Simulation summary

LDA predicts that orthorhombic Al2In3PAs4 [Imm2] has a m_h* (harmonic average over directions) of 0.083 mₑ.
PET-MAD-S 1.6 (machine-learned potential) predicts that an As_{S}^{0} center in orthorhombic AgAsS [Pnma] (48 atoms per supercell, pure elements as reference) has a ΔE_f of 1.18 eV.
HSE06 predicts that tetragonal SnV2(1 1 0) surface [I4/mmm] (t_film = 6.9 Å) has a work function Φ of 4.56 eV.
r2SCAN+rVV10 predicts that hexagonal SnFe3 has an average DOS within approximately ±0.4 eV of the Fermi level of 0.537 states/eV per atom, a spin polarization ratio near the Fermi energy of -30.08 % and a largest single-site spin moment (m_max) of 2.768 μB. In experiments on SnFe3 (P63/mmc), the ordered moment is 2.27 μB (D0_19, for Fe, 77 K).
PET-OMat-S (machine-learned potential) predicts that triclinic Al2Ga4PSb2As3 [P1] has an enthalpy of formation of -0.28 eV per atom.
PBEsol+DMFT predicts that Mn2Rh3Ge [P-3m1] has a maximum long-time d-shell magnetic moment in the paramagnetic phase of 3.881 μB and a max. d-shell μ_inst of 3.993 μB.
AM05 gives a V_{Au}^{0} center (site 3 of 4) in triclinic InAu4Si [P-1] (simulation box of 36 atoms) an average DOS within approximately ±0.4 eV of the Fermi level of 0.312 states/eV per atom.
r²SCAN predicts that cubic TiInAg3Se4 [P-43m] has an a-axis lattice constant of 6.340 Å.